Simulation summary

| compound | system | method | remark | result |
|---|---|---|---|---|
| amorphous In-Ga oxide (In:Ga = 1:2) | Ga atom (neighbours O at 1.83, 1.91 and 2.02 Å; H at 1.55 Å; nearest metal Ga at 2.92 Å; 1.55 Å from the defect) at an O vacancy holding two H (charge 0; as two H on metals; the missing O was bonded to 3 Ga; nearest metals Ga at 1.9 Å, Ga at 2.3 Å, Ga at 2.7 Å, Ga at 3.0 Å and Ga at 3.3 Å) | LAK on r²SCAN geometries | such values missed their lab check; a learned potential made the glass; includes a lasting rearrangement of the glass | ⁷¹Ga QCC (C_Q) -38.1 MHz; quadrupolar asymmetry parameter η$_Q$ 0.60 |
| non-crystalline In-Ga oxide of metal composition In:Ga = 1:5 | Ga atom (bonded to 4 O; 2.44 Å from the defect) at interstitial H (charge -1; as H on metal; nearest metals Ga at 1.6 Å, Ga at 2.3 Å, Ga at 2.4 Å, Ga at 2.8 Å and Ga at 3.0 Å) | HSE06 on r²SCAN geometries | such values missed their lab check; a learned potential made the glass; usually not the lowest form at this charge | ⁷¹Ga QCC (C_Q) -17.2 MHz |